Simulation summary

Formula; Theory; B–As nearest-neighbor distance [Å]
wurtzite BAs; r2SCAN; 2.07